Within r²SCAN, tetragonal TiRhAuZn (space group P4mm) is found to have a spectral width of the indefinite-permittivity range of 0.00 eV and an interband ε2 averaged over 800–2500 nm of 46.

Within r²SCAN, MgCo2In5 (space group P42/m) is found to have a Vzz at the Mg nucleus of -3.27 ×10²¹ V/m², a magnesium electric field gradient (EFG) asymmetry parameter of 0.01, a Mg quadrupolar coupling magnitude of 15.7 MHz, a highest NQR transition frequency for Mg of 4.71 MHz, a Vzz at the Co nucleus of 1.52 ×10²¹ V/m² and a cobalt electric field gradient (EFG) asymmetry parameter of 0.98.

monoclinic RbRaVS4 (space group P21/m) was studied in HSE06, where its calculated minimum direct band gap equals 2.63 eV, its calculated electronic band gap Eg with SOC included equals 2.56 eV and its calculated smallest same-k valence-to-conduction gap with SOC equals 2.62 eV.

Within r²SCAN, Zn3CrN4 (space group Pmn21) is found to have a hole effective mass along the b axis of 0.83 m_e, an a-axis hole mass mh,a of 1.1 m_e and a hole effective mass along c of 1.7 m_e.

trigonal NaTlReBr6 (space group P-31c) was studied in r2SCAN+rVV10, where its magnitude of the Re spin magnetic moment with spin-orbit coupling equals 1.91 Bohr magnetons.

CeRuSi3 (space group I4mm) was studied in r²SCAN, where its average volume per atom equals 17.5 Å^3/atom.

Pd4Pt3In (space group C2/m) was studied in r²SCAN, where its absorption cross section per particle volume (C_abs/V) for a small sphere immersed in water, 400 to 700 nm equals 16 μm²/μm³ and its absorption cross section per particle volume (C_abs/V) for a small sphere immersed in water, 700 to 1350 nm equals 3.4 μm²/μm³.

Within r²SCAN, orthorhombic V2BC (space group Cmcm) is found to have a product of resistivity and electron mean free path along the least favourable axis of 12.8 ×10⁻¹⁶ Ω m².

Within r2SCAN+U, rhombohedral MnTi(PO4)2 (space group R3) is found to have a bulk modulus B of 121 GPa.

orthorhombic YIrGa (space group Pnma) was studied in r²SCAN, where its first-neighbor distance r(Ir–Ga) equals 2.56 Å and its first-neighbor distance r(Y–Ir) equals 2.95 Å.

Within r2SCAN+U, monoclinic PbCu2F6 (space group C2/m) is found to have a calculated minimum direct band gap of 2.71 eV and a calculated electronic band gap Eg with SOC included of 2.65 eV.

Within r2SCAN+U, tetragonal Sr4Fe3MoO12 (space group P4/mmm) is found to have a me* (DOS) of 1.3 m_e, an effective conduction band density of states (300 K) of 3.8e+19 cm⁻³, an E(next same-spin CB) − E(lowest CB) of 1.45 eV, an energy separation to the opposite-spin conduction band minimum of 0.91 eV, a hole mass of 0.85 m_e and a hole density-of-states effective mass of 1.6 m_e.

monoclinic C10H5Ag2N3O4 (space group Cc) was studied in HSE06, where its calculated energy band gap equals 3.25 eV.

Ag5NpS5 (space group C2/m) was studied in r²SCAN, where its average volume per atom equals 21.3 Å^3/atom.

orthorhombic SrZrO3 (space group Imma) was studied in GW (G₀W₀@r2SCAN), where its calculated energy band gap equals 5.73 eV.

tetragonal Li2HgHfF8 (space group I-4) was studied in r²SCAN, where its in-plane (ab) hole effective mass equals 16 m_e and its hole effective mass along c equals 38 m_e.

Within r²SCAN, rhombohedral BaNiRh2 (space group R3m) is found to have an average Bader charge of Ba of 1.26 e, an average Bader charge of Ni of -0.18 e and an average Bader charge of Rh of -0.54 e.

orthorhombic GeNbS3 (space group Pnma) was studied in r2SCAN+rVV10, where its lightness (L*) equals 61, its CIE a* equals 0.00, its yellowness (b*) equals 13 and its C* (CIELAB color) equals 13.

Within r2SCAN+U+rVV10, KCoMnCl5 (space group C2/c) is found to have an average spin moment ms per Co site including the moments it induces of 3 Bohr magnetons and an average spin moment ms per Mn site including the moments it induces of 5 Bohr magnetons.

Within r²SCAN, tetragonal RbCuO (space group I4/mmm) is found to have a first-neighbor distance r(Cu–O) of 1.82 Å and a first-neighbor distance r(Rb–O) of 2.85 Å.

orthorhombic La3MgPt2AuIn2 (space group Amm2) was studied in r²SCAN, where its first-neighbor distance r(Mg–Au) equals 2.74 Å, its first-neighbor distance r(Au–In) equals 2.88 Å, its first-neighbor distance r(Mg–Pt) equals 2.94 Å and its first-neighbor distance r(La–Pt) equals 3.12 Å.

monoclinic Sr3Pd2Ge4 (space group C2/m) was studied in r²SCAN, where its modulus of elasticity in shear equals 31.4 GPa, its elastic modulus (E) equals 80.5 GPa, its ν equals 0.28, its calculated density equals 5.74 g/cm³, its bulk modulus −V(∂P/∂V) equals 58.8 GPa and its universal anisotropy equals 0.43.

orthorhombic LaYRh2 (space group Amm2) was studied in r²SCAN, where its E_form equals -0.78 eV per atom.

Within r²SCAN, tetragonal CaRh2As2 (space group P4/nmm) is found to have an average Bader charge of Ca of 1.43 e, an average Bader charge of Rh of -0.47 e and an average Bader charge of As of -0.24 e.